Sn2ZrPbO6 (P4mm), at 5 GPa
functional: HSE06
lattice parameter a: 4.069 angstrom
unit-cell edge length c: 8.221 angstrom
ρ_calc: 7.709 g/cc
average nearest-neighbor distance ⟨d_NN⟩: 2.108 angstrom
minimum first-shell distance around Zr: 1.983 angstrom
longest Zr bond length in the first coordination shell: 2.168 angstrom